{"compound": "SiO2(101) (α-cristobalite, single SiOH: 4.9 nm⁻²)", "system": "O atom (in C4H13N2OV; bonded to H and V; accepting 2 H bonds from O) of the adsorbed product of the step O-V(NMe2)3* + H2O → O-V(NMe2)2(OH)* + HNMe2 (earlier: V(NMe2)4 binds at O-H and loses NMe2 as HNMe2), surface coverage 0.61 nm⁻²", "method": "HSE06 ΔSCF on r2SCAN+rVV10 geometries", "remark": "not checked against measurements; the product may have lower forms", "O 1s chemical shift referenced to the oxygen atom bonded to 2 H in the free H2O molecule [eV]": -2.08}